With HSE06, we obtain for InSnRbBr4Cl2 in C2 (remark: doubtful: the cell and its end members may not have kept one structure) an excess enthalpy over a mechanical mixture of P312 RbSnInCl6 and P312 RbSnInBr6 of 0.400 meV atom⁻¹.